{"formula": "Mg₂NiPt₉", "sg": "P4/mmm", "xc": "HISS", "V/N [Å3/atom]": 14.6}
{"formula": "Y8Te3", "sg": "C2/m", "case": "+2% biaxial strain in the (100) plane", "xc": "r2SCAN meta-GGA", "average DOS within approximately ±0.4 eV of the Fermi level [states/eV per atom]": 0.969, "E_strain [meV/atom]": 7.762, "average in-plane stress (σxx + σyy)/2 (tensile > 0) [GPa]": 1.948}
{"formula": "AgAu₄Sb", "sg": "Cmmm", "xc": "HISS", "theoretical bandgap [eV]": 0.00}
{"formula": "zinc-blende magnesium telluride", "case": "at 1.5 GPa", "xc": "MGGAC", "me* [m0]": 0.38}
{"formula": "AgNi₂Pb", "sg": "Fm-3m", "xc": "HSE06 hybrid DFT", "theoretical bandgap [eV]": 0.00}
{"formula": "Al₅Cu₂Ni₂Pt", "sg": "P4mm", "xc": "PET-OMat-S (machine-learned potential)", "ΔHf [eV atom⁻¹]": -0.52}
{"formula": "AlBaO₄Y", "sg": "Imma", "xc": "MS2", "theoretical bandgap [eV]": 2.65}
{"formula": "AlCu₃Pt₄", "sg": "I4/mmm", "xc": "DFT (PBEsol)", "V/N [Å3/atom]": 13.4}
{"formula": "HfMgN₂", "sg": "P3m1", "case": "-1.5% biaxial strain in the (11-20) plane", "xc": "HSE06 hybrid DFT", "remark": "doubtful", "E_strain [meV/atom]": 7.022}
{"formula": "Ti5Mg3", "sg": "Cmmm", "xc": "r²SCAN+SOC", "average DOS within approximately ±0.2 eV of the Fermi level [states/eV per atom]": 1.363}
{"formula": "FeIn₃", "sg": "P4₂/mnm", "xc": "r2SCAN meta-GGA", "remark": "doubtful: a missing or small moment may come from starting with too little spin, or none", "bulk modulus B [GPa]": 86}
{"formula": "ordered GaSe₀.₅S₀.₅", "sg": "Cm", "xc": "r²SCAN+D3(BJ)", "bulk modulus B [GPa]": 27}
{"formula": "CaZn", "sg": "Cmcm", "case": "+3.6% shear strain between [100] and [010]", "xc": "WC", "remark": "doubtful", "mean carrier speed at the Fermi energy [10⁵ m/s]": 4.532}
{"formula": "Ti3Te4", "sg": "R-3m", "case": "on the lattice of Sn3Te4", "xc": "HSE06 hybrid DFT", "theoretical bandgap [eV]": 0.00}
{"formula": "GeO₆SiSn", "sg": "P1", "case": "+2.4% biaxial strain in the (010) plane", "xc": "rigid-ion Morse (force field)", "V/N [Å3/atom]": 16.8}
{"formula": "Li2MgI4", "sg": "Cmmm", "xc": "DFT (PBEsol)", "bulk modulus B [GPa]": 18}